{"compound": "Nb5B3", "space_group": "Amm2", "method": "r2SCAN meta-GGA", "density ρ [g/cm^3]": 7.89, "decomposition energy ΔEd (compound minus competing phases) [meV/atom]": 17, "cohesion energy [eV per atom]": 6.99, "D(EF) [per eV per atom]": 0.36}
{"compound": "InNi₅Sc₁₂", "space_group": "Immm", "method": "derived from VASP (r2SCAN) and from the RPA on formation and cohesion (on r2SCAN's orbitals)", "RPA correction to the DFT formation energy [eV per atom]": 0.01}
{"compound": "CuLa₄Mn₃O₄P₃Te", "space_group": "P4/nmm", "method": "r2SCAN meta-GGA", "highest magnetic moment on any atom [Bohr magnetons]": 3.75, "magnetic polarization J [T]": 0.00, "energy by which FM order is favored over the best competing order [meV per magnetic atom]": -465}
{"compound": "CaSe", "space_group": "P63/mmc", "method": "r2SCAN meta-GGA", "magnetic moment [Bohr magnetons per atom]": 0.00}
{"compound": "BrCuHO", "space_group": "Pbca", "method": "r2SCAN+rVV10", "highest magnetic moment on any atom [Bohr magnetons]": 0.61, "magnetic polarization J [T]": 0.00, "energy by which FM order is favored over the best competing order [meV per magnetic atom]": -21}
{"compound": "CoPdS₂", "space_group": "C2", "method": "r2SCAN meta-GGA", "decomposition energy ΔEd (compound minus competing phases) [meV/atom]": 55, "D(EF) [per eV per atom]": 0.18}
{"compound": "sodium tetratungstate (Na₂W₄O₁₃)", "space_group": "P1̄", "method": "r2SCAN meta-GGA", "density ρ [g/cm^3]": 6.42, "decomposition energy ΔEd (compound minus competing phases) [meV/atom]": 83, "cohesion energy [eV per atom]": 5.97}
{"compound": "MgSe₅Si₂", "space_group": "P1", "method": "r2SCAN+rVV10", "magnetic moment [Bohr magnetons per atom]": 0.00}
{"compound": "Fe₃Mo₂W₂", "space_group": "P6/mmm", "method": "PBEsol+DMFT at 600 K with a fixed double counting", "magnetic-ion contribution to the states at the poorer edge of the DMFT gap (0 if there is no gap or a wide band sets it) [%]": 0.00}
{"compound": "Ba₄LiMnO₁₂TeW", "space_group": "P3̄m1", "method": "r2SCAN+U", "formation energy from the elements [eV per atom]": -2.59}
{"compound": "TiTaBi2", "space_group": "P21/m", "method": "r2SCAN+rVV10", "formation energy from the elements [eV per atom]": 0.04}
{"compound": "B₂Ge₂O₇", "space_group": "Cm", "method": "r2SCAN meta-GGA", "magnetic moment [Bohr magnetons per atom]": 0.00}